{"compound": "monoclinic ZrO2", "space_group": "P21/c", "system": "Ru_Zr defect, charge +2, spin 1, about C1 symmetry, nucleus: O with 1 Ru at 2.11 Å, 3 Zr at 2.22 to 2.32 Å and 2 O at 2.38 to 2.40 Å, 2.11 Å from the atom with the most spin", "method": "hybrid DFT (HSE06)", "remark": "the ground state is unsure", "principal ¹⁷O hyperfine value (smallest in size) [MHz]": -1.70, "principal ¹⁷O hyperfine value (middle in size) [MHz]": -3.99, "principal ¹⁷O hyperfine value (largest in size) [MHz]": 13.4, "core-polarization part of the isotropic ¹⁷O hyperfine coupling [MHz]": -3.35}
{"compound": "monoclinic HfO2", "space_group": "P21/c", "system": "interstitial Ag, charge 0, spin 1/2, about C1 symmetry, nucleus: O with 3 Hf at 2.03 to 2.15 Å, 2.56 Å from the atom with the most spin", "method": "hybrid DFT (HSE06)", "remark": "this charge is never the stable one", "principal ¹⁷O hyperfine value (smallest in size) [MHz]": -4.31, "principal ¹⁷O hyperfine value (middle in size) [MHz]": -4.60, "principal ¹⁷O hyperfine value (largest in size) [MHz]": -26.9, "core-polarization part of the isotropic ¹⁷O hyperfine coupling [MHz]": 5.65}